PBEsol run on Ba4 O1 Zn2 (space group #129) finished: ΔE_f = -0.8 eV/atom
PBEsol run on Mo1 N3 Nb1 (space group #63) finished: ΔE_f = -0.6 eV/atom